## interphase-boundary diffusion of Ru along the coincidence-matched Cu(111)/Ti(0001) interface, CSL-type match of 4:3 surface cells, in-plane rotation 30°, Ti strain -0.6% and -0.6%
RPBE results
remark: the same calculation in r2SCAN missed its lab check; an idealized interface; metastable, as the host can rebuild around the defect; the defect probably lies lower away from the interface
migration activation energy E_m of interstitial(cy) Ru parallel to [-101]: 0.36 eV
migration activation energy E_m of interstitial(cy) Ru parallel to [1-21]: 0.36 eV